Computed values

| crystal | system | functional | remark | initial-state Ga 1s core-level binding energy shift relative to the Ga average in the defect-free film [eV] | initial-state ΔBE(Ga 1s) vs. the same atom without the defect [eV] |
|---|---|---|---|---|---|
| amorphous mixed oxide of indium, gallium and zinc in the atomic proportions 2:3:1 | Ga atom (bonded to 5 O; to 4 O without the defect; 3.99 Å from the defect) at an O vacancy (charge +2; the missing O was bonded to 1 In and 2 Ga; nearest metals Ga at 1.9 Å, Ga at 2.3 Å, In at 2.5 Å, In at 3.0 Å and Ga at 3.2 Å) | r2SCAN | not checked against measurements; a learned potential made the glass; without the cell's charged background, about 0.2 eV higher per unit of positive charge; with the core hole its sign may differ | -0.06 | -0.18 |
| amorphous GaZnO_x (Ga/Zn = 5/1) | Ga atom (bonded to 5 O; to 4 O without the defect; 3.47 Å from the defect) at an O vacancy (charge +2; the missing O was bonded to 3 Ga and 1 Zn; nearest metals Ga at 1.9 Å, Ga at 2.3 Å, Zn at 2.5 Å, Ga at 2.8 Å and Ga at 3.0 Å) | r2SCAN | not checked against measurements; a learned potential made the glass; includes a lasting rearrangement of the glass; without the cell's charged background, about 0.2 eV higher per unit of positive charge; with the core hole its sign may differ | -0.26 | -0.27 |